Simulation summary

When MgZnSeS (space group Pna21, #33) is calculated with r2SCAN+rVV10, the rigidity modulus is 23 GPa and the Young's modulus is 63 GPa.

We ran DFT (r2SCAN) on La3Co4Si4 (space group I-43m, #217) and found that its E_f is -0.6 eV/atom.

When the (110) Sr2Ca2P2O surface (space group I4/mmm, #139) is calculated with r2SCAN+rVV10, the γ_surf is 0.9 J/m2.

We ran DFT (PBEsol) on In32P31N (space group P-43m) (compare: mixture) and found that its GGA-PBEsol atomic volume is 25.01 Å³/atom and its E_f (PBEsol) is -0.193 eV/atom.

When Hf2TiO6 (space group Pbcn) is calculated with DFT (r2SCAN), the calculated density is 8.08 g/cm3, the energy relative to the most stable decomposition products is 22 meV atom⁻¹ and the atomisation energy per atom is 7.45 eV/atom.

We ran HSE06, as a correction to r2SCAN+rVV10 on the (001) scheelite-type CaSeO4 surface and found that its IP_HSE06 is 9.02 eV and its electron affinity χ calculated with HSE06 is 3.67 eV.

When the (001) Cu2MgSnTe4 surface (space group I-42m, #121) is calculated with RPBE (remark: relaxed again to a volume 9% larger than its try's), the hydrogen adsorption energy calculated with the RPBE functional is 1.03 eV.

We ran DFT (r2SCAN) on KAuHg3 (space group Cmcm, #63) and found that its calculated density is 9.85 g/cm3, its energy relative to the most stable decomposition products is 20 meV atom⁻¹, its atomisation energy per atom is 1.36 eV/atom and its electronic density of states at the Fermi level N(EF) is 0.26 per eV per atom.

We ran DFT (r2SCAN) on Sr5O4 (space group I4/m, #87) and found that its calculated smallest valence-to-conduction band separation at the same k-point is 1.03 eV and its calculated SOC-corrected band gap is 0.09 eV.

We ran HSE06, as a correction to r2SCAN+rVV10 on the (010) Ag2BeSiS4 surface (space group Pc, #7) and found that its IP (HSE06, most stable facet) is 6.79 eV and its electron affinity χ calculated with HSE06 is 3.20 eV.

When LiHg2AlSe4 (space group I-4, #82) is calculated with r2SCAN+rVV10, the E_f is -0.7 eV/atom.

We ran HSEsol on Cs12SrHg11Sb12Se36 (space group Cm, #8) and found that its average volume per atom is 33 Å³/atom.

When NaBaBO3 (space group C2/m, #12) is calculated with r2SCAN (on a learned potential's structures, which DFT didn't relax again where its forces were small, with any size correction from that potential's own relaxations), the copper interstitial migration energy along the most favorable pathway is 0.52 eV.

When Sc6S5 (space group R-3m, #166) is calculated with DFT (r2SCAN), the calculated density is 3.46 g/cm3, the energy relative to the most stable decomposition products is 65 meV atom⁻¹, the atomisation energy per atom is 5.41 eV/atom and the electronic density of states at the Fermi level N(EF) is 0.50 per eV per atom.

We ran DFT (r2SCAN) on the (001) ZrV2N surface (space group P4/nmm, #129) and found that its electron work function is 2.6 eV.

When the (10-12) AlB2-type ScB2 surface is calculated with DFT (r2SCAN), the γ_surf is 3.1 J/m2.

When Mn substituting for W (Mn_{W}) in tungstenite (WS2) (space group P63/mmc, #194) is calculated with r2SCAN+rVV10, against HSE06's band edges, the EC − ED is 1.34 eV, the defect acceptor level above the valence band edge is 0.91 eV and the trap depth of the deepest defect level, relative to the nearest band edge is 0.67 eV.

When Pt7Sn8WS8 (space group P1) is calculated with DFT (r2SCAN), the average volume per atom is 20 Å³/atom.

When Sc4C3 (space group I-43d) is calculated with an optimally tuned hybrid, the calculated band gap is 0.7 eV.

We ran DFT (r2SCAN) on the (101) tetragonal WSi2 surface (space group I4/mmm, #139) (remark: on (101), nearest to Si) and found that its r2SCAN activation energy for CO2 dissociation from the gas phase is 0.707 eV.

We ran r2SCAN+rVV10 on Sr3SiCl2 (space group Immm, #71) and found that its calculated band gap is 0.1 eV.

When interstitial N in In4Sn3O12 (space group P-1) is calculated with the study of a defect (r2SCAN, against HSE06's band edges), the ΔHf of the defect at EF = E_VBM + Eg/2 in its most favorable growth limit is 3.44 eV and the ΔEf of the interstitial (EF at mid-gap, μ of the pure element) is 2.41 eV.

We ran hybrid DFT (HSE06) on Ba2YBiO6 (space group C2/m, #12) and found that its calculated smallest valence-to-conduction band separation at the same k-point is 3.71 eV and its calculated SOC-corrected band gap is 3.76 eV.

When Dy2FeC4 (space group Ibam, #72) is calculated with DFT (r2SCAN), the calculated density is 7.95 g/cm3, the energy relative to the most stable decomposition products is 0 meV atom⁻¹ and the electronic density of states at the Fermi level N(EF) is 0.03 per eV per atom.

We ran DFT (r2SCAN) on ThCu2Ga3 (space group P6/mmm, #191) and found that its rigidity modulus is 53 GPa and its Young's modulus is 138 GPa.

When K4CaI6 (space group R-3c) is calculated with hybrid DFT (HSE06), the calculated band gap is 4.8 eV.

When the (100) In3Sn surface (space group C2/m, #12) is calculated with RPBE, the electron work function is 3.7 eV.

When PdZn3 (space group Pm-3m, #221) is calculated with DFT (r2SCAN), the rigidity modulus is 38 GPa and the Young's modulus is 105 GPa.

When Ca2BiScO6 (space group P21/c, #14) is calculated with hybrid DFT (HSE06), the calculated smallest valence-to-conduction band separation at the same k-point is 3.88 eV and the calculated SOC-corrected band gap is 3.76 eV.

We ran DFT (r2SCAN) on He in an interstitial position (He_{i}) in Hf3N (space group R-3c, #167) and found that its He–host binding energy for a single guest atom is -2.82 eV, its partial atomic volume of a single added He atom is 5.3 Å³ and its Δμ_tot of the cell upon incorporation of a single He atom is 0.00 μ_B.

We ran DFT (PBEsol) on Cr at infinite dilution in W2N (space group P63/mmc, #194) and found that its dilute heat of solution of Cr is -0.06 eV and its relaxation volume of the Cr solute is -3.7 Å³.

When Zr6Co2N (space group C2/m, #12) is calculated with DFT (r2SCAN), the average volume per atom is 18 Å³/atom.